Simulation summary

[MACE-MPA-0 (machine-learned potential)] UBi2O6 (11-20) surface (P-3m1, trigonal), 5.8 Å thick film: γ_surf = 0.39 J m⁻²
[PBEsol] TiMn2 (Fd-3m, cubic): density of states within about 0.4 eV of the Fermi energy = 1.282 states/eV per atom, degree of spin polarisation around EF = 12.01 %, maximum spin magnetic moment on a single atom = 0.505 μ_B